## (11-20) FeNiAs4 surface [R-3m], slab thickness = 6.1 Å
rSCAN results
remark: doubtful: it includes the strain energy of another functional's geometry
surface formation energy: 0.5 J/m²

## (100) ordered Sn0.5Ge0.5O2 surface [Cmmm], slab thickness = 6.5 Å
PBEsol results
surface formation energy: 1.0 J/m²

## (001) rock-salt calcium monoselenide surface, slab thickness = 14.9 Å
SevenNet-l3i5 (machine-learned potential) results
surface formation energy: 0.3 J/m²

## (11-20) CoAg surface [R-3m], slab thickness = 5.4 Å
EAM (force field) results
surface formation energy: 1.3 J/m²

## (11-20) ZrWC2 surface [P-6m2], slab thickness = 7.6 Å
PBE results
remark: doubtful: it includes the strain energy of another functional's geometry
surface formation energy: 2.5 J/m²

## (010) WVO4 surface [Cmmm], slab thickness = 10.1 Å
LDA results
surface formation energy: 1.3 J/m²

## (100) Li3PS2Se2 surface [P-421m], slab thickness = 6.2 Å
SevenNet-l3i5 (machine-learned potential) results
surface formation energy: 0.2 J/m²

## Ta [Im-3m], (110) surface, 4.7 Å film
MACE-MPA-0 (machine-learned potential) results
surface formation energy: 2.2 J/m²
lab value: Ta (bcc, Im-3m): mean surface energy 2.9 J/m² (best value, extrapolated to 0 K)

## (001) Ni3Sn2Sb2 surface [C2/m], slab thickness = 15.4 Å
PBE results
remark: doubtful: it includes the strain energy of another functional's geometry
surface formation energy: 0.6 J/m²

## (11-20) ordered Ga0.5Al0.5Sb surface [R3m], slab thickness = 6.6 Å
revPBE results
remark: doubtful: it includes the strain energy of another functional's geometry
surface formation energy: 0.5 J/m²

## lithium gallium ditelluride (LiGaTe2) [R3m], (11-20) surface plane, slab thickness = 6.6 Å
r2SCAN results
remark: doubtful: it includes the strain energy of another functional's geometry
surface formation energy: 0.2 J/m²

## (100) MnP-type chromium(III) phosphide surface, slab thickness = 5.3 Å
PBE results
remark: doubtful: it includes the strain energy of another functional's geometry
surface formation energy: 2.5 J/m²

## (010) Ge3SSeTe surface [Cm], slab thickness = 6.0 Å
PBEsol results
remark: doubtful: it includes the strain energy of another functional's geometry
surface formation energy: 0.4 J/m²

## (111) L12 PtNi3 surface, slab thickness = 4.2 Å
EAM (force field) results
surface formation energy: 2.3 J/m²

## (100) PtNiGeSi surface [Pmn21], slab thickness = 5.3 Å
PET-OMat-S (machine-learned potential) results
surface formation energy: 1.3 J/m²

## (010) Ge2N2O surface [Cmc21], slab thickness = 5.8 Å
PBE results
surface formation energy: 1.4 J/m²

## (0001) Pt3PdBi8 surface [R-3], slab thickness = 7.8 Å
PBE results
surface formation energy: 0.7 J/m²

## MgZnO2 [P3m1], (11-20) surface, 9.8 Å film
rSCAN results
remark: doubtful: it includes the strain energy of another functional's geometry
surface formation energy: 1.4 J/m²

## (11-20) WC-type molybdenum monophosphide surface, slab thickness = 4.8 Å
PET-OMAD-S (machine-learned potential) results
surface formation energy: 2.5 J/m²

## (010) SnPbSi3CGe4 surface [Cm], slab thickness = 5.8 Å
PBE results
surface formation energy: 0.6 J/m²

## (110) thortveitite-type YPS surface, slab thickness = 16.1 Å
PBE results
surface formation energy: 0.9 J/m²

## (0001) C40 vanadium disilicide surface, slab thickness = 10.6 Å
LDA results
remark: doubtful: it includes the strain energy of another functional's geometry
surface formation energy: 2.5 J/m²

## AlSb [F-43m], (110) surface, 4.4 Å film
PBEsol results
surface formation energy: 0.5 J/m²

## vacancy-ordered double perovskite cesium hexabromostannate(IV) [Fm-3m], (111) surface plane, slab thickness = 18.7 Å
r2SCAN results
surface formation energy: 0.1 J/m²